First-principles data

The H_i–V_Al complex in cubic AlAs (in the q = -2 charge state) was studied in DFT (r2SCAN), where its Bader effective charge of an individual As atom at a distance of 2.1 Å from the defect center equals -1.23 e, its mean Bader charge on 3 As atoms at 2.5 Å from the defect centre equals -1.81 e, its mean Bader charge on 3 Al atoms at 3.6 Å from the defect centre equals 1.99 e, its mean Bader charge on 6 Al atoms at 4.0 Å from the defect centre equals 1.97 e and its mean Bader charge on 3 Al atoms at 4.4 Å from the defect centre equals 1.97 e.
The Cu_Ga–As_Ga complex in zinc-blende GaAs (space group F-43m) (in the q = 0 charge state) was studied in DFT (r2SCAN), where its Bader effective charge of an individual As atom at a distance of 4.1 Å from the defect center equals -0.57 e, its Bader effective charge of an individual As atom at a distance of 4.3 Å from the defect center equals -0.46 e, its mean Bader charge on 2 Ga atoms at 5.3 Å from the defect centre equals 0.66 e and its Bader effective charge of an individual Ga atom at a distance of 5.9 Å from the defect center equals 0.66 e.
The V_Ga–Sn_In complex in CuAu-type In0.5Ga0.5As ((001) layers occupied alternately by In and Ga (in practice a mostly random solid solution), charge q = -2) was studied in DFT (r2SCAN), where its Bader effective charge of an individual As atom at a distance of 1.3 Å from the defect center equals -0.50 e, its Bader effective charge of an individual As atom at a distance of 3.0 Å from the defect center equals -0.54 e, its Bader effective charge of an individual As atom at a distance of 3.1 Å from the defect center equals -0.53 e, its Bader effective charge of an individual As atom at a distance of 3.3 Å from the defect center equals -0.69 e, its Bader effective charge of an individual As atom at a distance of 3.4 Å from the defect center equals -0.69 e and its Bader effective charge of an individual In atom at a distance of 3.5 Å from the defect center equals 0.68 e.
Within DFT (r2SCAN), As_Si in NiSi (space group Pnma) (MnP structure, 96-atom host supercell) is found to have an As Bader charge of -0.12 e, a closest As-Ni contact of 2.29 Å, a nearest-neighbour coordination of arsenic of 6, a defect relaxation volume of 3.9 Å^3, a minimum elastic dipole eigenvalue P_min of 3.9 eV and an intermediate eigenvalue of the elastic dipole tensor of 4.6 eV.
Within r2SCAN on r2SCAN+rVV10 geometries, a surface As atom (bonded to H and 3 In; 0.4 Å below the adsorbate-free surface's top heavy atom) beside the adsorbed product of the step MeOH → OMe* + H* (MeOH dissociates at a bond to H) on clean InAs(110) (at a coverage of 0.64/nm²) (remark: the product may have lower forms) is found to have a Q_Bader of As (ground state) of -0.35 e and a net Bader charge of the core-ionized arsenic atom, core-hole charge included of -0.40 e.